First-principles data

## β-Si3N4(0001) with 6.0 OH and 6.0 NH per nm², reaction O-H* + MoCl5 → O-MoCl4* + HCl at a full inhibitor layer of (dimethylamino)trimethylsilane (bound by SiMe3(NMe2) + H* → SiC3H9* + C2H7N; 2.0 per nm²), 1.50 nm² cell
HSE06-D3(BJ)//r2SCAN+rVV10 results
remark: not checked against measurements; from a constrained structure, not a true saddle; the slab has a lower form
TS energy relative to separated reactants: 1.37 eV
E_TS − E_IS, with the adsorbed state as initial state (IS): 1.95 eV
transition-state destabilization by the inhibitor (positive if raised), inhibited minus uninhibited surface at their respective best sites: 1.35 eV

## Σ9 (114)[1-10] symmetric tilt grain boundary in bcc W
DFT-r2SCAN results
remark: this method missed its lab check
grain boundary energy per unit area: 2.654 J/m2
ΔV/A: 0.35 Å

## HfRuGe [P-62m, #189], after r2SCAN structural relaxation
DFT-PBEsol results
resistivity–mean free path product for transport along a, constant-λ approximation: 50.5 ×10⁻¹⁶ Ω m²
ρλ along the c axis at constant λ: 7.15 ×10⁻¹⁶ Ω m²
ρ×λ figure of merit (constant mean free path, from the isotropic average of the conductivity tensor): 16.7 ×10⁻¹⁶ Ω m²

## reaction Cu(P(CH3)3)(Cp)* → Cu(cyclo[CCHCHCHCH])(P(CH3)3)* + H* on Al-terminated θ-CuAl2(001)
harmonic transition-state theory on r2SCAN+rVV10//rev-vdW-DF2 results
remark: the same calculation in rev-vdW-DF2 missed its lab check on barriers
log10 of the forward rate constant in s⁻¹ at 200 °C: 4.2
log10 of the forward rate constant in s⁻¹ at 300 °C: 5.8
log10 of the forward rate constant in s⁻¹ at 400 °C: 6.9
300 °C reverse rate constant per site at unit coverages, log10(k/s⁻¹): 3.3
log10 of the reactive sticking probability at 300 °C: 0.0

## the gas-phase dissociation NbF5(C2H4)⁺ (in loosely held pieces) → NbF5 + C2H4⁺
ωB97M-V//ωB97X-D3(BJ) results
remark: not checked against measurements; DFT may falsely share the charge between the ion's pieces
E_diss at 0 K: 0.54 eV

## elemental silicon (Si), substitutional Pt dopant (Pt_{Si})
r2SCAN with HSE06 band edges results
remark: not converged with the cell's size; unreliable, as a larger cell changes the relaxation energy greatly
mean phonon energy ħω for electron capture at q = +1: 34 meV

## substitutional P atom in the topmost atomic layer of the stepped Ru(10-15) surface
r2SCAN+rVV10 on rescaled rev-vdW-DF2 geometries results
remark: the same calculation in rev-vdW-DF2 missed its lab check on pure metals
formation energy of substitutional P at the Ru site relative to PH3(g) − 3/2 H2(g) and Ru(s): -2.75 eV
segregation energy E_seg with respect to the same type of site at a depth of 3.9 Å (negative if this site is favoured): -3.11 eV

## clean Ge-terminated Si(001)-(2×1), neutral C atom on Si's site, 2.36 nm² supercell
r2SCAN+rVV10 results
mean length of the C atom's bonds to the host (in the ninth atomic layer): 2.01 Å

## pair of neutral Fe and Kr atoms in vacuum, lowest-energy electronic solution found
scalar-relativistic r2SCAN results
energy separation of the two lowest-lying electronic configurations found at an internuclear distance of 0.35 Å: 0.45 eV
energy separation of the two lowest-lying electronic configurations found at an internuclear distance of 0.4 Å: 0.29 eV
energy separation of the two lowest-lying electronic configurations found at an internuclear distance of 0.45 Å: 0.61 eV
energy separation of the two lowest-lying electronic configurations found at an internuclear distance of 0.5 Å: 0.23 eV
energy separation of the two lowest-lying electronic configurations found at an internuclear distance of 1 Å: 0.26 eV
energy separation of the two lowest-lying electronic configurations found at an internuclear distance of 1.1 Å: 0.63 eV

## single boron solute atom on a substitutional site 5.2 Å below the (110) surface of rhodium, optimized geometry has B off its nominal site
RPBE on rescaled rev-vdW-DF2 geometries results
remark: the same calculation in rev-vdW-DF2 missed its lab check on pure metals
formation energy of substitutional B at the Rh site relative to BH3(g) − 3/2 H2(g) and Rh(s): 0.02 eV

## pair of neutral C and F atoms in vacuum, lowest-energy electronic solution found, vs. two non-interacting atoms
scalar-relativistic MP2 results
remark: not checked against measurements
interaction energy at a separation of 0.05 Å: 11172.2 eV
interaction energy at a separation of 0.07 Å: 7154.4 eV
interaction energy at a separation of 0.1 Å: 4288.9 eV
interaction energy at a separation of 0.125 Å: 3018.9 eV
interaction energy at a separation of 0.15 Å: 2215.1 eV
interaction energy at a separation of 0.2 Å: 1302.2 eV

## parallel bilayer of InSe with its upper layer shifted 5/12 of the cell's long diagonal from AbbA AbbA stacking, under a vertical pressure of 8 GPa, sites lettered from the bottom, anions in capitals, AbbA BccB is at 1/3
r2SCAN+rVV10 results
remark: not checked against measurements
energy (enthalpy) relative to AbbA BccB stacking: 50.08 meV per unit cell
perpendicular distance between facing atomic planes of neighbouring layers: 2.484 Å
electrostatic potential difference (vacuum above minus vacuum below): 5.5 mV

## NbF4 + SiCl3F abstraction channel of the gas-phase NbF5 + SiCl3 reaction
transition-state theory with Eckart tunneling on r2SCAN-D4//ωB97X-D3(BJ) results
remark: not checked against measurements
log10(k_∞/cm³ molecule⁻¹ s⁻¹) at 100 °C: -15.6
log10(k_∞/cm³ molecule⁻¹ s⁻¹) at 200 °C: -15.5
log10(k_∞/cm³ molecule⁻¹ s⁻¹) at 300 °C: -15.4
log10(k_∞/cm³ molecule⁻¹ s⁻¹) at 400 °C: -15.3

## (311) twin boundary in rutile TiO2
DFT-PBEsol results
remark: not checked against measurements; may depend on the cell's size
grain boundary energy per unit area: 0.386 J/m2

## aqueous cleavage of the Si-O bond of Si(OPO(OH)2)(OSiH3)2-OSiH3 (a cluster model of SiO2) by water (helped by H3PO4), microsolvated by 3 extra waters, 1 mol/L etchant, associative route
B3LYP-D4/C-PCM results
remark: this method missed its lab check
Gibbs free energy increase at 25 °C between the two points that define the ωB97M-V barrier: 67.0 kJ mol⁻¹

## amorphous SiO2 bearing 4.1 OH groups per square nanometer, surface O atom (bonded to Si, and to Si of the adsorbate; 0.4 Å below the adsorbate-free surface's top heavy atom) beside the adsorbed product of the step O-H* + SiMe3(OEt) → O-SiMe2(OEt)* + CH4, coverage = 0.69/nm2
r2SCAN on r2SCAN+rVV10 geometries results
remark: one small patch, and a learned potential made the glass; the surface is metastable, as it has a lower form; the product may have lower forms
ground-state QTAIM charge of O: -1.63 e
final-state Bader charge of O, including the core-hole charge: -0.91 e

## Pt(CH3)3 on the Si-terminated PtSi(011) surface (axes b < a < c)
optB88-vdW//rev-vdW-DF2 results
remark: the same calculation in rev-vdW-DF2 missed its lab check; some starts fell apart, so it may be short-lived
formation energy E_f with respect to solid platinum and gaseous CH4 and H2: 1.72 eV

## amorphous InGaZnO4, O atom (bonded to 2 In, 1 Ga and 1 Zn; to 3 In and 1 Ga without the defect; 2.97 Å from the defect) at an O vacancy holding one H (charge +1; as H on metal; the missing O was bonded to 1 In, 2 Ga and 1 Zn; nearest metals Zn at 2.0 Å, Ga at 2.2 Å, In at 2.3 Å, Zn at 3.3 Å and Ga at 3.4 Å)
DFT-r2SCAN results
remark: not checked against measurements; a learned potential made the glass; includes a lasting rearrangement of the glass; without the cell's charged background, about 0.2 eV higher per unit of positive charge; with the core hole its sign may differ
initial-state O 1s binding energy relative to the average for oxygen in the defect-free film: -0.06 eV
O 1s binding energy shift without final-state effects, relative to the same atom in the absence of the defect: -0.11 eV

## β-gallia [C2/m, #12], vacancy-H pair (V_{Ga}–H_{i}), charge -2, at a 4-fold site of Ga, 4-fold site of Ga and a 4-fold site of Ga, C1 symmetry, local vibrational mode: the 2nd highest of 2, a bend or wag of H across its bond to O
DFT-r2SCAN results
¹⁶O → ¹⁸O isotope shift of the harmonic frequency for an O atom 0.97 Å from the defect H atom: -6.3 cm⁻¹

## substitutional Zn on one Si site 0.6 Å below the Si-terminated C54-TiSi2(111) surface, a < b < c setting
BEEF-vdW on rescaled rev-vdW-DF2 geometries results
remark: the same calculation in rev-vdW-DF2 missed its lab check on pure metals; the clean surface is partly reconstructed
ΔE_sub (Zn from Zn(s), Si to Si(s)): 0.54 eV
segregation energy E_seg with respect to the same type of site at a depth of 4.4 Å (negative if this site is favoured): -0.41 eV

## otherwise Cl-saturated Ge(001)(2×1), reaction SiCl2(g) → SiCl2* (addition to dangling bonds; the Si atom bridges the two sites) at the two atoms of one dimer (bare Ge and bare Ge), 2.56 nm² supercell
HSE06-D3(BJ)//r2SCAN+rVV10 with a ωB97M-V cluster correction results
remark: not checked against measurements
E_rxn (product vs. separated reactants): -1.84 eV

## lead-doped ZrO2 in the polar Pca2_1 phase, Pb on 6.25% of cation sites with compensating V_O on 3.12% of O sites, fully relaxed, one Zr30Pb2O62 SQS, uniform shift-across (SA) switching path through Pbcm, O passing through the cation planes
HSE06 on r2SCAN+rVV10 geometries results
calculated E_g (at the transition state): 3.94 eV

## gas-phase dissociative ionization e⁻ + AlH2(hmds) → AlH(hmds) + H⁺ + 2 e⁻, hmds: bis(trimethylsilyl)amido
PBE0-D3(BJ)//ωB97X-D3(BJ) results
remark: not checked against measurements
0 K thermochemical limit for the reaction: 17.03 eV

## initially bare Ir(111), after adsorbing 3.9 I per nm², removal of one surface atom as Ir(g), 0.76 nm² cell
r2SCAN+rVV10 results
remark: not checked against measurements; an upper bound
E_rem, lowest value among the sites found, any ligands sourced from the surface: 8.70 eV